Simulation summary

| Compound | Theory | Interface energy [J/m²] |
|---|---|---|
| LaSi/Si (110) interface, with Zn segregated at the interface | r2SCAN | 0.46 |
| TaNi2Ga on F-terminated diamond(111) | r2SCAN | -3.77 |
| Ga on SiGe(001) | r2SCAN | 0.69 |
| TiGe2 on BAs(110) | r2SCAN | 0.94 |